DFT results

We ran r²SCAN on hexagonal Eu7H12Br2 (space group P-6, hexagonal) and found that its net magnetization is 1.78 T.